CsTi2W5Si14N28 (Pm) by r2SCAN meta-GGA -> energy above competing phases 59 meV/atom, cohesive energy 6.12 eV/atom